{"compound": "triclinic C10H7Cl2NO", "space_group": "P-1, no. 2", "method": "r2SCAN+rVV10", "electron occupation of the 2p subshell per nitrogen atom": 3.5, "nitrogen 2p band centre (filled states only, valence band top at zero) [eV]": -3.99, "electron occupation of the 3p subshell per chlorine atom": 5.1, "chlorine 3p band centre (filled states only, valence band top at zero) [eV]": -3.72}
{"compound": "tetragonal KBaAg2Te4 (potassium barium silver telluride)", "space_group": "I4mm, no. 107", "method": "r2SCAN+rVV10", "N_4d(EF) of Ag in states/(eV·Ag atom)": 0.10, "N_5d(EF) of Ba in states/(eV·Ba atom)": 0.045, "N_5s(EF) of Te in states/(eV·Te atom)": 0.010, "N_5p(EF) of Te in states/(eV·Te atom)": 0.39}